Calculated properties

transition state for the oxidative addition reaction RhCl₃ + GeH₄ → RhH(GeH₃)Cl₃ in the gas phase, singlet-state reaction / ωB97X-D3(BJ) / Ge-H distance (breaking bond): 1.74 Å / Ge-H Mayer bond order (breaking bond): 0.34 / Rh-Ge distance (forming bond): 2.69 Å / Rh-Ge Mayer bond order (forming bond): 0.37 / Rh-H distance (forming bond): 1.59 Å / Rh-H Mayer bond order (forming bond): 0.61
otherwise clean GaAs(111)A-2×2, reaction H2(g) + Cl* → H* + HCl(g) (exchange with a surface group; the molecule's H atom bonds to the surface group's Cl atom, and the rest of the molecule stays on the surface) at a surface Ga atom, a neighbouring As bears H, 1.66 nm² cell / HSE06-D3(BJ)//r2SCAN+rVV10 (remark: not checked against measurements) / adsorption energy before reaction (negative if bound): -0.11 eV / reaction energy (from the separated reactants to the separated products): 1.19 eV / reaction energy (from the separated reactants to the adsorbed products, before desorption): 0.79 eV / desorption energy of the gaseous product: 0.40 eV
single Rh adatom on the Ni(100) surface / transition-state theory on r2SCAN+rVV10 with RPBE's prefactor (remark: this method missed its lab check on barriers) / rate per path of hopping in the easiest direction (25 °C): 0.0018 s⁻¹ / rate per path of hopping in the easiest direction (100 °C): 2.1 s⁻¹ / rate per path of hopping in the easiest direction (250 °C): 6300 s⁻¹ / rate per path of hopping in the easiest direction (400 °C): 540000 s⁻¹
Be-Hf co-doped h-BN-like GaN (4.17% Be, 4.17% Hf of cation sites), constrained to be planar, 0 GPa, Ga₄₄Be₂Hf₂N₄₈ quasirandom supercell, single configuration / r2SCAN meta-GGA (remark: not checked against measurements) / lattice constant a: 3.298 Å / lattice constant c: 4.773 Å
reaction Al(C2H5)(Cp)* → Al(C2H5)* + (Cp)* on Al-terminated Ni2Al3(10-11) / optB88-vdW//rev-vdW-DF2 (remark: the same calculation in rev-vdW-DF2 missed its lab check; an adsorbate's ring lies on the surface, and has nearly left its metal; the saddle has no imaginary mode on a rigid slab) / activation barrier from the adsorbed reactant: 0.00 eV
hydrogenated amorphous silicon carbide (SiC:H) with 42% H (modelled as Si40C44H60), reaction Si-C + HCl → Si-Cl + H-C of one molecule with one Si-C bond, at one 1.89 Å bond picked for a low product, with the attacked Si bonded to 4 C, and the leaving C to 1 H and 3 Si at angles of 84°, 113° and 116° to the bond / rev-vdW-DF2 on r2SCAN+rVV10 geometries (remark: not checked against measurements; the glass is a bond-switching model) / energy of the molecule beside the bond before it reacts (relative to the free gas and the empty glass): 0.11 eV
Al(C₂H₅)I on θ-CuAl₂(101), Al/Cu termination / r2SCAN+rVV10//rev-vdW-DF2 (remark: the same calculation in rev-vdW-DF2 missed its lab check) / formation energy (against Al(s), CH4(g), HI(g) and H2(g)): -0.74 eV
amorphous In-Zn-O with In:Zn = 2:1, O atom (bonded to 3 In; 2.75 Å from the defect) at interstitial H (charge -1; as H on metal; nearest metals Zn at 1.7 Å, In at 2.1 Å, In at 3.0 Å, Zn at 3.3 Å and In at 3.9 Å) / r2SCAN meta-GGA (remark: not checked against measurements; a learned potential made the glass; usually not the lowest form at this charge; without the cell's charged background, about 0.2 eV higher per unit of positive charge; with the core hole its sign may differ) / initial-state O 1s binding-energy shift (relative to its element's mean in the defect-free film): -0.64 eV / initial-state O 1s binding-energy shift (relative to the same atom without the defect): -0.15 eV
reaction Rh(acac)(cod)* → Rh(cod)* + acac* on Rh(111) precovered with 7.6 O per nm², 1.57 nm² cell, acac: acetylacetonate, cod: 1,5-cyclooctadiene / optB88-vdW//rev-vdW-DF2 (remark: the same calculation in rev-vdW-DF2 missed its lab check on clean surfaces' barriers; the layer has a lower arrangement that the search missed; the layer rearranges into a higher form than its reference, and a lower one may exist; the search may have missed a lower arrangement of the layer) / energy of the transition state relative to the gas-phase reactant: -0.90 eV
the aqueous cleavage of the Si-C bond of SiF3-CH2OH (a cluster model of a low-k film, as made or after a plasma) by water, 3 further explicit waters, in pure water, associative path / r2SCAN-D4/SMD//B3LYP-D4 (remark: this method missed its lab check) / Gibbs energy of the reactant complex relative to the separated reactants (25 °C): 12.1 kJ/mol / Gibbs energy of the first transition state relative to the separated reactants (Si-O forms and H transfer, 25 °C): 45.9 kJ/mol / Gibbs energy of the intermediate relative to the separated reactants (adduct, 25 °C): -2.7 kJ/mol / Gibbs energy of the second transition state relative to the separated reactants (Si-O forms, Si-C breaks and H transfer, 25 °C): 108.9 kJ/mol / Gibbs energy of the product complex relative to the separated reactants (25 °C): -106.1 kJ/mol
amorphous InGaZnO_x (In/Ga/Zn molar ratio 2/2/1), O atom (bonded to 2 In and 1 Ga; 3.51 Å from the defect) at interstitial H (charge +1; as a hydroxyl; nearest metals In at 2.7 Å, Zn at 2.9 Å, In at 3.0 Å, Zn at 3.0 Å and In at 3.0 Å) / LAK on r2SCAN geometries (remark: such values missed their lab check; a learned potential made the glass; includes a lasting rearrangement of the glass) / quadrupole coupling C_Q of ¹⁷O: 4.73 MHz
single Os adatom on 1L-MoSe₂ / r2SCAN+rVV10 / distance to the nearest Se atom (at the easiest hop's saddle): 2.52 Å / height above the clean surface's outermost atom (at the easiest hop's saddle): 1.84 Å / Bader charge (at the easiest hop's saddle): 0.14 e / magnitude of its Hirshfeld spin moment (at the easiest hop's saddle): 3.12 μB
*AlClI → *AlCl + *I on NiAl(100) (Al-terminated) / rev-vdW-DF2 (remark: this method missed its lab check; the saddle is mainly another motion than the bond's breaking) / activation barrier from the adsorbed reactant: 0.02 eV
low quartz (silica), complex formed by a K interstitial defect and a Mg atom occupying a Si lattice site, charge 0, spin 1/2, about C1 symmetry, nucleus: O with 1 Si at 1.61 Å, 1 Mg at 2.03 Å and 1 K at 2.43 Å, 2.37 Å from the atom with the most spin / PBEsol on HSE06 geometries (remark: HSE06, which gave the structure, may spread the hole too far) / isotropic ¹⁷O hyperfine coupling a: -53.4 MHz / axial ¹⁷O hyperfine coupling b (A∥ = a + 2b): -54.2 MHz / quadrupole coupling eQVzz/h of ¹⁷O: -5.74 MHz / net spin on the atom (in its Voronoi cell): 0.358 electrons
amorphous TiSi2O6, reaction Si-O + H2O → Si-OH + H-O of one molecule with one Si-O bond, at one 1.61 Å bond picked for a low transition state, with the attacked Si bonded to 4 O, and the leaving O to 1 Si and 2 Ti at angles of 111° and 138° to the bond / r2SCAN on r2SCAN+rVV10 geometries (remark: barely checked against measurements; a learned potential made the glass; other bonds change too; probably about 0.2 eV too low, to judge by coupled cluster on molecules; the search is unsure in glasses with a metal; includes the molecule's move from another atom, where it may react more easily; the attacked bond doesn't fully break) / activation barrier (from the molecule's lowest state beside the bond): 0.94 eV
zinc-blende ZnS (#216), Zn vacancy, overall spin moment 0 μB when the defect charge is 0, 1 μB when it is -1 / r2SCAN meta-GGA (remark: the spin is unsure; one charge is never the lowest (negative U); less sure for a partly filled level) / mass-weighted displacement ΔQ between the charge states (0/-1): 10.22 amu^½ Å / largest displacement of an atom between the charge states (0/-1): 0.82 Å
alpha-alumina, Tc atom occupying an Al lattice site, charge -1, spin 1/2, about C3 symmetry, nucleus: Al with 6 O at 1.84 to 2.02 Å, 2.76 Å from the atom with the most spin, mean of 3 alike / DD-PBE0 on HSE06 geometries / quadrupole coupling eQVzz/h of ²⁷Al: -1.48 MHz / net spin on the atom (in its Voronoi cell): 0.001 electrons
TaC (tantalum carbide) (#225), molybdenum atoms randomly occupying tantalum lattice sites, 12.0 defects per 100 lattice sites, i.e. 24% of the Ta sublattice / DFT (PBEsol) / shortest distance from Mo to the nearest Mo: 2.81 Å / shortest distance from Mo to the nearest Ta: 2.94 Å / shortest distance from Mo to the nearest C: 2.07 Å / shortest distance from Ta to the nearest Ta: 3.04 Å / shortest distance from Ta to the nearest C: 2.14 Å / shortest distance from C to the nearest C: 2.98 Å
isolated Bi adatom on Cl-terminated Si(100)-(2×1) (one Cl per dimer atom) / transition-state theory on HSE06//r2SCAN+rVV10 with r2SCAN+rVV10's prefactor (remark: the same calculation in r2SCAN+rVV10 missed its lab check on barriers; the adatom is metastable, as it's lower once it enters or rearranges the surface; only a scale, as the barrier is under 3 kT) / rate per path of hopping in the easiest direction (25 °C): 3.3e+11 s⁻¹ / rate per path of hopping in the easiest direction (100 °C): 3.4e+11 s⁻¹ / rate per path of hopping in the easiest direction (250 °C): 3.4e+11 s⁻¹ / rate per path of hopping in the easiest direction (400 °C): 3.5e+11 s⁻¹
the reactant complex of the gas-phase protolysis HfF4 + CH3CH2OH → Hf(CH3CH2O)F3 + HF, singlet / r2SCAN-D4//ωB97X-D3(BJ) (remark: not checked against measurements) / enthalpy at 298 K relative to the separated reactants: -90.4 kJ/mol
pre-reaction complex of the gas-phase ligand exchange Sc(CH₃)₂Br + Al(CH₃)₃ → Sc(CH₃)₃ + Al(CH₃)₂Br, total electron spin 0 / ωB97M-V//ωB97X-D3(BJ) (remark: not checked against measurements) / enthalpy at 298 K relative to the separated reactants: -168.2 kJ/mol
HfF₄(100), reaction Hf(OiPr)2* + 2 F* → Hf vacancy + HfF2(OiPr)2(g) at a top Hf atom (originally bonded to 6 F), 1.52 nm² surface cell / HSE06-D3(BJ)//r2SCAN+rVV10 (remark: not checked against measurements; a state may be metastable) / desorption energy of the etch product: 3.99 eV
gaseous Zn(CF3), name: (trifluoromethyl)zinc / binary-encounter-Bethe (BEB) theory on G0W0 levels//ωB97X-D3(BJ) (remark: not checked against measurements) / electron-impact ionization rate coefficient (Maxwellian electrons, kT = 2 eV): 1.9e-16 m³/s / electron-impact ionization rate coefficient (Maxwellian electrons, kT = 3 eV): 1.3e-15 m³/s / electron-impact ionization rate coefficient (Maxwellian electrons, kT = 5 eV): 8.1e-15 m³/s / electron-impact ionization rate coefficient (Maxwellian electrons, kT = 10 eV): 4.5e-14 m³/s
amorphous form of InGaZnO₄, Zn atom (bonded to 5 O; 3.60 Å from the defect) at an O vacancy with one H 3.4 Å away (charge -1; as H on metal; the missing O was bonded to 3 In and 1 Ga; the metals nearest to the vacant site are Ga at 1.5 Å, Zn at 1.9 Å, Ga at 2.2 Å, Zn at 3.2 Å and Ga at 3.3 Å) / LAK on r2SCAN geometries (remark: such values missed their lab check; a learned potential made the glass; metals trap two of the electrons, and in HSE06 such forms are almost never as stable as charge +1) / quadrupole coupling C_Q of ⁶⁷Zn: 18.2 MHz